Simulation summary

## Hf0.5Zr0.5O2 in the tetragonal P42/nmc structure with Sc replacing 12.5% of the cations, charge-balanced by vacancies on 3.12% of the O sites, in-plane lattice fixed to the polar phase's (111) plane at 0% biaxial strain, most stable orientation of this phase, one Hf14Zr14Sc4O62 special quasirandom structure
DFT (PBEsol) results
remark: the same calculation in r2SCAN+rVV10 missed its lab check
energy relative to the polar Pca21 film: 5.5 meV per formula unit

## the gas-phase silylation Rh(Me-amd)(CO)2 + SiH4 → Rh(SiH3)(CO)2 + HMe-amd, HMe-amd: N,N'-dimethylacetamidine, Me-amd: N,N'-dimethylacetamidinate
ωB97X-D3(BJ) results
Rh-Si distance (new bond in the first product): 2.29 Å
Rh-Si Mayer bond order (new bond in the first product): 1.06
Hirshfeld charge on the Rh in the first product: 0.07 e
H-N distance (new bond in the second product): 1.00 Å
H-N Mayer bond order (new bond in the second product): 0.97

## NbSi2 (P6222), interstitial vanadium diffusion
DFT (r2SCAN) results
magnetic moment of V (at the transition state): 0.66 μB
relaxation volume (at the transition state): 17.9 Å³
shortest V-Si distance (at the transition state): 2.28 Å
shortest V-Nb distance (at the transition state): 2.43 Å

## gas-phase insertion SiH(N(CH3)2)3 + SiF2 → CH3N(CH3)Si(N(CH3)2)(SiHF2)N(CH3)CH3
transition-state theory with Eckart tunneling on ωB97M-V//ωB97X-D3(BJ) results
remark: this method missed its lab check on rates; may be far slower at low pressure
log10 of the rate constant in cm³ molecule⁻¹ s⁻¹ (100 °C, high-pressure limit): -26.8
log10 of the rate constant in cm³ molecule⁻¹ s⁻¹ (200 °C, high-pressure limit): -24.3
log10 of the rate constant in cm³ molecule⁻¹ s⁻¹ (300 °C, high-pressure limit): -22.6
log10 of the rate constant in cm³ molecule⁻¹ s⁻¹ (400 °C, high-pressure limit): -21.4

## tetragonal SrTiO3 (I4/mcm), Ag on Ti's site, charge -2, spin 1/2, about Ci symmetry, nucleus: Ti with 6 O at 1.80 to 2.02 Å, 3.89 Å from the atom with the most spin, mean of 2 alike
hybrid DFT (HSE06) results
remark: hardly checked against measurements for such a metal; some of the distortion may be the host's own
principal ⁴⁷Ti hyperfine value (smallest in size): -3.02 MHz
principal ⁴⁷Ti hyperfine value (middle in size): -3.07 MHz
principal ⁴⁷Ti hyperfine value (largest in size): -5.63 MHz
core-polarization part of the isotropic ⁴⁷Ti hyperfine coupling: 0.69 MHz

## regular Si-Si bond with added NH near the interface of SiO2 on Si(001), distance from interface 2 into the amorphous SiO2: 0.2 Å
DFT (r2SCAN) results
remark: one site in one model; this method missed its lab check
N-H bond length (charge state 0): 1.013 Å
harmonic N-H stretch wavenumber (charge state 0): 3509 cm-1
anharmonic N-H stretch wavenumber (charge state 0): 3354 cm-1
harmonic N-D stretch wavenumber (charge state 0): 2564 cm-1
anharmonic N-D stretch wavenumber (charge state 0): 2481 cm-1

## stibnite (Sb2S3), point defect Ag_Sb, Wyckoff 4c, CN = 6 (S), d_avg = 2.84 Å
r2SCAN+rVV10 results
remark: a lower state may be missing; the spin is unsure
unpaired electrons (charge +2): 0.0
unpaired electrons (charge 0): 0.0
unpaired electrons (charge -2): 0.0
unpaired electrons (charge -4): 0.0

## ZnO, Ag_Zn–Li_Zn center, energetically preferred configuration in each charge state
DD-r2SCAN results
remark: not checked against measurements
relaxation volume (charge -1, Fermi level at the valence band top): 2.4 Å³
relaxation volume (charge -1, Fermi level at the conduction band bottom): -0.1 Å³
slope of the formation energy with tensile biaxial strain in the (001) plane (charge -1, Fermi level at the valence band top): -3 meV/%
slope of the formation energy with tensile strain under uniaxial stress along [100] (charge -1, Fermi level at the valence band top, minimum over orientations): -3 meV/%
slope of the formation energy with tensile strain under uniaxial stress along [100] (charge -1, Fermi level at the valence band top, maximum over orientations): 1 meV/%

## gas-phase reaction Ru(tmm)(CO)2 + C6H5OH → RuH(OC6H5)(tmm)(CO)2, second reactant: a molecular model of a phenolic hydroxyl; surface modeled: an oxidised carbon mask, or a resist; tmm: trimethylenemethane
PW6B95-D3(BJ)//ωB97X-D3(BJ) results
remark: not checked against measurements; a species has a lower, rearranged form; a species is a high-lying triplet, not what would really form
reaction enthalpy at 298 K: 139.5 kJ/mol

## amorphous indium gallium zinc oxide with an atomic ratio of In:Ga:Zn = 5:1:3, O atom (neighbours Zn at 2.01 Å (which has 5 O), In at 2.10 Å (6 O), In at 2.10 Å (5 O), In at 2.27 Å (6 O)), no defects, quench #6, broadening = 1 eV, energy calibrated to expt. ZnO peak
r2SCAN with a full core hole results
remark: such values missed their lab check; a learned potential made the glass
onset of the O K-edge absorption (where the cross-section reaches 0.25 Mb): 531.41 eV
centroid of the O K-edge absorption (over 528 to 548 eV): 538.79 eV
peak energy of the O K-edge absorption (1st of 4 peaks): 532.7 eV
peak energy of the O K-edge absorption (2nd of 4 peaks): 537.3 eV
peak energy of the O K-edge absorption (3rd of 4 peaks): 540.4 eV
peak energy of the O K-edge absorption (4th of 4 peaks): 543.7 eV

## initially adsorbate-free p(2×2) asymmetric-dimer Si(100) slab with Cl added at an areal density of 10.2 nm⁻², one impact of a neutral 50 eV Ar atom, normal-incidence trajectory aimed 0.1 Å off the highest atom (Cl), 0.10 Å from Cl at height 1.0 Å above the top and 1.68 Å from top-level Si, slab at 0 K, at the moment the force on the projectile is greatest
DFT (r2SCAN) results
remark: not checked against measurements; one trajectory, not a mean
potential energy (relative to the slab at rest and the projectile far away): 24.75 eV

## Ru(0001) with a (2×2) O adlayer at quarter-monolayer coverage in hcp hollows, gain peak (mostly the symmetric C-H stretch of CH3 bonded to N; the higher in wavenumber of 2 such) in the infrared difference spectrum (after less before, reacting groups only, field normal to the surface, 20 cm-1 line width) of the step Hf(NMe2)4 → Hf(NMe2)3* + NMe2*, slab model with a cell area of 1.0 nm²
r2SCAN+rVV10 results
remark: such values missed their lab check in r2SCAN+rVV10; the product may have lower forms
harmonic wavenumber: 2970 cm-1

## reaction CCHCHCHCHC* → 2 CHCHC* on Si/Ti-terminated C54-TiSi2(131) (axes a < b < c)
rev-vdW-DF2 results
C-C distance in the transition state (breaking bond): 2.02 Å
magnitude of the transition state's imaginary frequency (rigid slab): 332 cm-1
net Bader charge on the adsorbate in the transition state: -4.00 e
zero-point correction to the forward barrier: -0.11 eV

## AlN, Ga_Al–V_N center, μ_tot(q = +3) = 0 μB, μ_tot(q = +2) = 1 μB
hybrid DFT (HSE06) results
remark: such values missed their lab check
emission width at 0 K (electron capture at charge +3): 0.54 eV

## GaAs, point defect N_i, net magnetization 0 μB (q = +1), 1 μB (q = 0), metastable geometry for q = +1
DD-r2SCAN + one-dimensional multiphonon theory with HSE06 coupling results
remark: one charge would lose its carrier to a band; such values missed their lab check badly, and real capture can be far faster
direct multiphonon capture cross-section at 300 K (hole capture at charge 0): 1e-15 cm²

## baddeleyite (ZrO2), C_O–Si_Zr center, energetically preferred configuration in each charge state
hybrid DFT (HSE06) results
remark: not checked against measurements
change in formation energy at a hydrostatic volume change of -1.5% (charge +2, Fermi level at the valence band top): -43 meV
change in formation energy at a hydrostatic volume change of +1.5% (charge +2, Fermi level at the valence band top): 16 meV
change in formation energy at -2% biaxial strain in the (001) plane (charge +2, Fermi level at the valence band top): -75 meV
change in formation energy at +2% biaxial strain in the (001) plane (charge +2, Fermi level at the valence band top): -142 meV
change in formation energy at -1% strain under uniaxial stress along [100] (charge +2, Fermi level at the valence band top): 51 meV
change in formation energy at +1% strain under uniaxial stress along [100] (charge +2, Fermi level at the valence band top): -54 meV